Formula  Symmetry  Theory  Remark  Mixing enthalpy with respect to F-43m AuSnSb and F-43m CuSnSb [meV atom⁻¹]
CuAuSn2Sb2  P-4m2, #115  LDA (VWN)  doubtful: it includes the strain energy of another functional's geometry  10.95